- CoGe₂RuY (I-4m2): DFT (PBEsol) formation energy -0.7 eV/atom
- Cu₂Ni₆Zn (Fmmm): DFT (PBEsol) formation energy 0.0 eV/atom
- Ba₆O₂SiSn (P4/mmm): LAK (remark: doubtful: it includes the strain energy of another functional's geometry) formation energy -1.4 eV/atom
- Bi₃CuLa₂Rh₄ (P-4m2): DFT (PBEsol) formation energy -0.4 eV/atom
- vanadium monoxide (P4/nmm): DFT (PBEsol) formation energy -1.8 eV/atom; vs measured: VO (Fm-3m): formation enthalpy = -432 kJ/mol (298 K)
- Cd₈S₃SeTe₄ (C2): HSE06 hybrid DFT (remark: doubtful: it includes the strain energy of another functional's geometry) formation energy -0.6 eV/atom
- Al₂Ta (Pnma): HSE06 hybrid DFT formation energy -0.3 eV/atom
- VNi (Amm2): DFT-LDA (remark: doubtful: it includes the strain energy of another functional's geometry) formation energy -0.1 eV/atom
- AgAl₃Ti₂ (P6₃/mmc): GAM formation energy -0.2 eV/atom
- Bi₄BrClLa₂O₈ (I4/mmm): MS0 (remark: doubtful: it includes the strain energy of another functional's geometry) formation energy -2.1 eV/atom
- NaCdF3 (Pm-3m): RPA@r2SCAN formation energy -2.4 eV/atom
- BeCd₃Se₆Sn₂ (P3m1): rSCAN (remark: doubtful: it includes the strain energy of another functional's geometry) formation energy -0.5 eV/atom
- SSe₃Sr₄ (P4/mmm): HSE06 hybrid DFT formation energy -2.3 eV/atom
- NbW3S7Te (P3m1): HSE06+D3(BJ) (remark: doubtful: it includes the strain energy of another functional's geometry) formation energy -0.9 eV/atom
- Mo₃N₆TiV₂ (P3m1): AM05 (remark: doubtful: it includes the strain energy of another functional's geometry) formation energy -1.1 eV/atom
- Ba₂Cl₂CuO₂ (I4/mmm): LAK (remark: doubtful: it includes the strain energy of another functional's geometry) formation energy -2.4 eV/atom